Crystal	Space group	Method	ΔH_f [eV per atom]
tetragonal Cu₂CoSrO₄	P4/mmm	PBEsol	-1.20